## GaBAs<sub>2</sub> (P-4m2, tetragonal)
SCAN results
remark: doubtful: the cell and its end members may not have kept one structure
energy of mixing from GaAs and BAs in the F-43m structure: 197.6 meV/atom